Simulation summary

Task: estimate the PBE result for the neutral P vacancy in zinc-blende aluminum monophosphide [F-43m] (calculated in a cell of 32 atoms).
Answer: mean outward shift of the defect site's first shell of neighbours -0.163 Å and largest shift of a host atom 0.163 Å

Q: What does PBEsol give for Hf substituting for Zr in ZrTiN2 [R-3m] (25% Hf)?
A: The density of states within about 0.4 eV of the Fermi level is 0.362 states/eV per atom.

Task: estimate the r²SCAN result for the neutral O vacancy (site 5 of 5) in Cd$_{2}$SiMoO$_{7}$ [Cm] (33-atom simulation cell, with respect to the elemental phases) (remark: doubtful: it includes the strain energy of another functional's geometry).
Answer: defect formation energy 4.41 eV

Task: estimate the HSE06@PBE result for the Ba$_{2}$PCl(11-20) surface [R-3m] (6.9 Å thick film).
Answer: ionization energy 3.28 eV

Task: estimate the r²SCAN result for the vanadium diantimonide(101) surface [I4/mcm] (8.4 Å thick film).
Answer: work function 4.18 eV

Q: What does LDA give for the titanium(II) selenide(001) surface [Pnma] (6.3 Å thick film)?
A: The density of states within about 0.2 eV of the Fermi level is 0.970 states/eV per atom.

Q: What does PBE give for scheelite-type LuVO4 [I41/a]?
A: The energy of formation is -3.02 eV/atom.

Q: What does GFN1-xTB (tight binding) give for SnCSi$_{22}$ [Amm2]?
A: The bulk modulus is 88 GPa.

Q: What does PBEsol give for the neutral Te vacancy in Ga$_{2}$S$_{2}$Te [I4$_{1}$md] (calculated in a cell of 30 atoms)?
A: The mean outward shift of the defect site's first shell of neighbours is 0.229 Å and the largest shift of a host atom is 1.388 Å.

Q: What does PBEsol give for a (101) film of RbInTe2 (about 8 Å thick)?
A: The electron affinity is 3.27 eV.

Task: estimate the LDA result for SrAgCuSi [R3m].
Answer: volume 20.2 Å³/atom

Q: What does SCAN give for SnGe4STe4 [R3m]?
A: The hole mass (harmonic mean over directions) is 0.213 m_e.

Task: estimate the r²SCAN result for zirconium pentatelluride [Cmcm].
Answer: theoretical band gap 0.00 eV
When ZrTe5 (Cmcm) is measured, the band gap is 0.01 eV (single crystal, approximate, chemical vapour transport grown, resistivity peak at 145 K).

Task: estimate the SevenNet-l3i5 (machine-learned potential) result for the orthorhombic dicadmium stannate(010) surface (5.0 Å thick film).
Answer: surface energy 0.76 J/m2

Task: estimate the PET-MAD-S 1.6 (machine-learned potential) result for CsKSe$_{3}$ [Cmc2$_{1}$].
Answer: shear modulus (Hill average) 9.01 GPa, Young's modulus (Hill average) 22.56 GPa, highest zone-centre vibration of the computed cell 257.3 cm⁻¹, energy of mixing from Cs2Se3 and K2Se3 in the Cmc21 structure 0.582 meV/atom, Poisson's ratio (Hill average) 0.252 and longitudinal speed of sound in a polycrystal 2.643 km/s

Task: estimate the PBE result for the (100) surface of ZrO2 [P42/nmc] (5.3 Å film).
Answer: ionization energy 4.51 eV

Task: estimate the PBEsol result for the VW$_{2}$CN$_{2}$(010) surface [Amm2] (4.3 Å thick film).
Answer: density of states within about 0.2 eV of the Fermi level 0.748 states/eV per atom

Task: estimate the MACE-MPA-0 (machine-learned potential) result for HfTa2C3 [P-3m1].
Answer: elastic constant C44 246.6 GPa

Q: What does PET-OMAD-S (machine-learned potential) give for the neutral Al vacancy in InAlSe$_{3}$ [R3c] (30-atom simulation cell, with respect to the elemental phases)?
A: The defect formation energy is 3.83 eV.

Task: estimate the RPBE result for Hf$_{2}$TiCo$_{3}$Ge$_{2}$Si [Pm] (remark: doubtful).
Answer: net moment 0.08 μB/atom

Q: What does PBE give for a (110)-oriented film of zinc telluride (roughly 9 angstroms thick)?
A: The ionization energy is 5.23 eV.

Task: estimate the PBE+D3(BJ) result for P replacing S (site 3 of 4) in VW$_{2}$NbS$_{8}$ [Pmm2] (site fraction 1/16).
Answer: lattice constant a 3.199 Å, lattice constant b 11.77 Å, lattice constant c 5.538 Å, mean distance from the doped site to its 3 nearest neighbours 2.427 Å and change in volume per atom -0.708 %

Task: estimate the AM05 result for Ti$_{2}$MoAl [Fm-3m].
Answer: theoretical band gap 0.00 eV

Task: estimate the PET-MAD-S 1.6 (machine-learned potential) result for PtCuAl$_{3}$ [P3m1].
Answer: lowest optical phonon at the zone centre (negative if imaginary) 124.3 cm⁻¹